Computed values

zirconium tantalum cobalt silicide ZrTaCoSi2 (F222) | LDA | magnetic moment per atom 0.27 μ_B/atom
15R-ZnS, (0001) biaxial strain, ε = +4.5% | r2SCAN | E(ε) − E(0) 36.48 meV atom⁻¹ | mean in-plane stress σ∥ (positive = tensile) 6.199 GPa